Computed values

| Crystal | Symmetry | Theory | Reaction energy ΔE_rxn for loss of As(s) [eV per As atom] |
|---|---|---|---|
| LiSrAs | Pnma | r²SCAN+rVV10 | 3.65 |